DFT results

1. BeMo$_{2}$O$_{4}$ in Pnma: r²SCAN+U (remark: the magnetic order is undecided) magnetic moment 0.00 μB per atom
2. ZnGa$_{4}$As$_{4}$Te in I$\bar{4}$: r2SCAN magnetic moment 0.00 μB per atom
3. Zr25Pd3Ge12 in I4/mcm: r2SCAN (remark: the magnetic order is undecided) magnetic moment 0.15 μB per atom
4. Sr$_{15}$B$_{4}$N$_{14}$ in P4: r2SCAN magnetic moment 0.00 μB per atom
5. CdZnTe2 in I-42d: HSE06+D3 magnetic moment 0.00 μB per atom
6. Mg$_{5}$Zn$_{2}$AlSbTe$_{7}$ in Pmm2: r²SCAN+rVV10 magnetic moment 0.00 μB per atom
7. AgVP$_{2}$S$_{6}$ in P2/c: r²SCAN+rVV10 magnetic moment 0.00 μB per atom
8. ZrSiS4 in C2/m: r2SCAN magnetic moment 0.00 μB per atom
9. La$_{7}$Cu$_{6}$RhO$_{21}$ in R$\bar{3}$: r2SCAN magnetic moment 0.00 μB per atom
10. ScAlO3 perovskite in Pnma: PBE0 magnetic moment 0.00 μB per atom
11. C$_{7}$N$_{2}$S$_{2}$F$_{5}$ in C2/c: r²SCAN+rVV10 magnetic moment 0.00 μB per atom
12. Co$_{2}$BeZn in P4/mmm: r2SCAN magnetic moment 0.64 μB per atom
13. RbPt$_{8}$Si$_{8}$ in P422: r2SCAN magnetic moment 0.00 μB per atom
14. Zr$_{5}$Ge$_{3}$Te in C2/c: r2SCAN magnetic moment 0.00 μB per atom
15. ordered In$_{0.5}$GaAl$_{0.5}$O$_{3}$ in C2/m: PBEsol magnetic moment 0.00 μB per atom
16. TaWCN in Pmm2: PBEsol magnetic moment 0.00 μB per atom